Simulation summary

crystal, space group, theory, remark, result
monoclinic PdAg3F6, P21/c, HSE06 hybrid DFT, -, calculated least direct gap 1.83 eV
tetragonal Rb2GeBr2F4, I4/mmm, HSE06 hybrid DFT, -, calculated least direct gap 5.43 eV; calculated band gap with spin-orbit coupling 5.13 eV; calculated least direct gap with spin-orbit coupling 5.28 eV
rhombohedral Cu3CeRb2F12, R-3m, r2SCAN+U, -, quadrupole coupling size (Cu) 122 MHz; highest NQR line (Cu) 61.3 MHz
monoclinic ReN2, P21/c, r2SCAN meta-GGA, -, bulk over shear modulus 1.51; longitudinal sound speed 7.62 km/s; transverse sound speed 4.52 km/s; mean sound speed 5.00 km/s; Debye temperature 717 K; minimum lattice thermal conductivity 2.1 W/(m K)
monoclinic CuTa5, C2/m, r2SCAN meta-GGA, -, nearest neighbours (Ta–Cu) 2.78 Å; nearest neighbours (Ta–Ta) 2.79 Å
tetragonal La4O4BrCl3, P4mm, r2SCAN meta-GGA, -, electron density of states mass 0.91 m_e; effective density of conduction states at 300 K 2.2e+19 per cm³; distance to the next conduction band 0.15 eV; hole mass 2.5 m_e; hole density of states mass 4.8 m_e; effective density of valence states at 300 K 2.7e+20 per cm³
triclinic Mn3Gd2Sb4S12, P-1, r2SCAN with spin–orbit coupling, -, "orbital moments (spins along [0.04 0.31 1], Gd) 0.013 μB; orbital moments (spins along [0.13 1 −0.16], Gd) 0.015 μB"
tetragonal Ba2Zn4Ge3Bi, P-4m2, r2SCAN meta-GGA, -, mean interband ε2 from 800 to 2500 nm 14
tetragonal NbHf2Te2, I4/mmm, r2SCAN+rVV10, -, states at the Fermi level 0.43 per eV per atom
Y3Ni2Ge7, Cmmm, r2SCAN meta-GGA, -, mean Bader basin volume (Y) 15.5 Å³; mean Bader basin volume (Ni) 14.2 Å³; mean Bader basin volume (Ge) 20.7 Å³
LaOSe, I4/mmm, r2SCAN meta-GGA, -, formation energy -2.74 eV/atom
orthorhombic Ga2CoFe5, Pbam, r2SCAN meta-GGA, "metallic, and in good metals electrons carry most of the heat", bulk over shear modulus 2.32; longitudinal sound speed 5.60 km/s; transverse sound speed 2.93 km/s; mean sound speed 3.28 km/s; Debye temperature 425 K; minimum lattice thermal conductivity 1.2 W/(m K)
Ca2PtH4, Pmmn, r2SCAN meta-GGA, -, bulk over shear modulus 1.49; longitudinal sound speed 4.37 km/s; transverse sound speed 2.60 km/s; mean sound speed 2.88 km/s; Debye temperature 360 K; minimum lattice thermal conductivity 0.94 W/(m K)
triclinic C16H9NO2S, P-1, r2SCAN+rVV10, -, "electrons per atom (filled shells, N 2p) 3.6; band centre from the valence band top (filled shells, N 2p) -4.04 eV; electrons per atom (filled shells, S 3p) 3.8; band centre from the valence band top (filled shells, S 3p) -3.84 eV"
triclinic C10H4N2S2, P-1, r2SCAN+rVV10, -, distance to the next valence band 1.29 eV
orthorhombic Sn2Hf5, Cmcm, r2SCAN meta-GGA, -, mean interband ε2 from 800 to 2500 nm 33